gas-phase ion-pair formation e⁻ + NEt → C2H5⁻ + N⁺ + e⁻, parent molecule: ethylnitrene by PBE0-D3(BJ)//ωB97X-D3(BJ) (remark: not checked against measurements) → thermochemical threshold energy at 0 K 18.34 eV
gas-phase dissociative ionization e⁻ + ReO2(OMe) → ReO(OMe)⁺ + O + 2 e⁻ by B2GP-PLYP-D3(BJ)//ωB97X-D3(BJ) (remark: not checked against measurements) → thermochemical threshold energy at 0 K 15.17 eV
gas-phase ion-pair formation e⁻ + SnCpCl3 → SnCpCl2⁺ + Cl⁻ + e⁻ by r2SCAN-D4//ωB97X-D3(BJ) (remark: not checked against measurements) → thermochemical threshold energy at 0 K 7.35 eV
gas-phase dissociative electron attachment e⁻ + MoO2EtCl → MoO2Et⁻ (rearranged) + Cl by PBE0-D3(BJ)//ωB97X-D3(BJ) (remark: not checked against measurements) → thermochemical threshold energy at 0 K 1.68 eV
gas-phase dissociative electron attachment e⁻ + WO(OMe)2 → WO(OMe) + OCH3⁻ by CCSD(T)//ωB97X-D3(BJ) (remark: not checked against measurements) → thermochemical threshold energy at 0 K 3.43 eV
gas-phase dissociative ionization e⁻ + Mo(O)Et → MoEt + O⁺ + 2 e⁻ by B2GP-PLYP-D3(BJ)//ωB97X-D3(BJ) (remark: not checked against measurements) → thermochemical threshold energy at 0 K 19.92 eV
gas-phase electron-impact dissociative ionization e + IrO2Br2 → IrO2Br⁺ + Br + 2e by ωB97M-V//ωB97X-D3(BJ) (remark: not checked against measurements) → thermochemical threshold energy at 0 K 11.08 eV
the gas-phase dissociative electron attachment e⁻ + CF3CF=CHF → CHFCFCF2⁻ + F, parent molecule: (Z)-1,2,3,3,3-pentafluoropropene by ωB97M-V//ωB97X-D3(BJ) (remark: not checked against measurements) → thermochemical threshold energy at 0 K 3.66 eV
dissociative attachment process e + BF2Cl → F + BFCl⁻ in the gas phase by PBE0-D3(BJ)//ωB97X-D3(BJ) (remark: not checked against measurements) → thermochemical threshold energy at 0 K 5.86 eV
gas-phase dissociative electron attachment e⁻ + SiI(OMe)3 → SiI(OMe)2 + OCH3⁻ by r2SCAN-D4//ωB97X-D3(BJ) (remark: not checked against measurements) → thermochemical threshold energy at 0 K 3.35 eV
gas-phase ion-pair formation e⁻ + OPh → Ph⁺ + O⁻ + e⁻, parent molecule: phenoxyl radical by B2GP-PLYP-D3(BJ)//ωB97X-D3(BJ) (remark: not checked against measurements; spin-contaminated) → thermochemical threshold energy at 0 K 11.99 eV
gas-phase ion-pair formation e⁻ + RhCp(CO)(PMe3) → Rh(CO)(PMe3)⁺ + Cp⁻ + e⁻ by ωB97M-V//ωB97X-D3(BJ) (remark: not checked against measurements) → thermochemical threshold energy at 0 K 7.99 eV
gas-phase ion-pair formation e⁻ + Ag(dmae) → Ag⁻ + dmae⁺ (rearranged) + e⁻, dmae: 2-dimethylaminoethoxo by ωB97M-V//ωB97X-D3(BJ) (remark: not checked against measurements) → thermochemical threshold energy at 0 K 6.03 eV
gas-phase formation of a rearranged OCH3⁺ ion via e⁻ + CF3OCH3 → CF3 + OCH3⁺ + 2e⁻, parent molecule: methyl trifluoromethyl ether by ωB97M-V//ωB97X-D3(BJ) → thermochemical threshold energy at 0 K 11.64 eV
the gas-phase dissociative electron attachment e⁻ + InF3 → InF2⁻ + F by CCSD(T)//ωB97X-D3(BJ) (remark: not checked against measurements) → thermochemical threshold energy at 0 K 1.21 eV
gas-phase dissociative electron attachment e⁻ + InMe2(OCH2CF3) → InMe2 + OCH2CF3⁻ by r2SCAN-D4//ωB97X-D3(BJ) (remark: not checked against measurements) → thermochemical threshold energy at 0 K 1.14 eV
dissociative attachment process e + ZrBr4 → Br + ZrBr3⁻ in the gas phase by r2SCAN-D4//ωB97X-D3(BJ) (remark: not checked against measurements; a ground state's spin is unsure) → thermochemical threshold energy at 0 K 2.80 eV
gas-phase electron-impact dissociative ionization TiO + e⁻ → Ti⁺ + O + 2e⁻ by CCSD(T)//ωB97X-D3(BJ) (remark: not checked against measurements; a large triples correction) → thermochemical threshold energy at 0 K 13.90 eV
MgH⁻ + OH channel of dissociative attachment to MgH(OH) in the gas phase by B2GP-PLYP-D3(BJ)//ωB97X-D3(BJ) (remark: not checked against measurements) → thermochemical threshold energy at 0 K 4.02 eV
the gas-phase dissociative electron attachment e⁻ + SiH2(NMe3) → SiH(NMe3)⁻ (as loosely held pieces) + H by PBE0-D3(BJ)//ωB97X-D3(BJ) (remark: not checked against measurements; a ground state's spin is unsure) → thermochemical threshold energy at 0 K 3.02 eV
gas-phase electron-impact dissociative ionization e + TaOCl3 → TaOCl2⁺ + Cl + 2e by ωB97M-V//ωB97X-D3(BJ) (remark: not checked against measurements) → thermochemical threshold energy at 0 K 13.56 eV
gas-phase electron-impact dissociative ionization e + YBr2(NH2) → YBr(NH2)⁺ + Br + 2e by B2GP-PLYP-D3(BJ)//ωB97X-D3(BJ) (remark: not checked against measurements) → thermochemical threshold energy at 0 K 10.76 eV
negative-ion formation pathway B(CF3) + e⁻ → CF3⁻ + B in the gas phase by PBE0-D3(BJ)//ωB97X-D3(BJ) (remark: not checked against measurements) → thermochemical threshold energy at 0 K 1.69 eV
gas-phase reaction e + CHF2OCH3 → CHF2OCH2 + H⁺ + 2e, parent molecule: difluoromethyl methyl ether by CCSD(T)//ωB97X-D3(BJ) → thermochemical threshold energy at 0 K 17.85 eV
the gas-phase dissociative electron attachment e⁻ + C2F5CH=CH2 → CH2CHCF2⁻ + CF3, parent molecule: 3,3,4,4,4-pentafluoro-1-butene by PBE0-D3(BJ)//ωB97X-D3(BJ) (remark: not checked against measurements) → thermochemical threshold energy at 0 K 2.78 eV
the gas-phase ion-pair formation e⁻ + SiCl2(NCMe) → SiCl(NCMe)⁺ + Cl⁻ + e⁻, NCMe: acetonitrile by r2SCAN-D4//ωB97X-D3(BJ) (remark: not checked against measurements) → thermochemical threshold energy at 0 K 6.67 eV
electron-induced dipolar dissociation of gaseous CH3CHFCH3 into CH3CHF⁺ and CH3⁻, parent molecule: 2-fluoropropane by CCSD(T)//ωB97X-D3(BJ) (remark: not checked against measurements) → thermochemical threshold energy at 0 K 11.73 eV
gas-phase ion-pair formation e⁻ + BMeI2 → BMeI⁺ + I⁻ + e⁻ by B2GP-PLYP-D3(BJ)//ωB97X-D3(BJ) (remark: not checked against measurements) → thermochemical threshold energy at 0 K 7.03 eV
gas-phase ion-pair formation e⁻ + InMe2(nBu) → InMe2⁻ + nBu⁺ (rearranged) + e⁻ by PBE0-D3(BJ)//ωB97X-D3(BJ) (remark: not checked against measurements) → thermochemical threshold energy at 0 K 8.30 eV
gas-phase ion-pair formation e⁻ + Hf(NH2)3(NMe2) → Hf(NH2)2(NMe2)⁺ + NH2⁻ + e⁻ by PBE0-D3(BJ)//ωB97X-D3(BJ) (remark: not checked against measurements) → thermochemical threshold energy at 0 K 9.46 eV
reaction AlCl(OSiH3)(g) + e⁻ → AlCl(g) + SiH3O⁻(g) by PBE0-D3(BJ)//ωB97X-D3(BJ) (remark: not checked against measurements) → thermochemical threshold energy at 0 K 0.60 eV
gas-phase ion-pair formation e⁻ + Si(iPr)F2 → Si(iPr)F⁺ + F⁻ + e⁻ by r2SCAN-D4//ωB97X-D3(BJ) (remark: not checked against measurements) → thermochemical threshold energy at 0 K 10.18 eV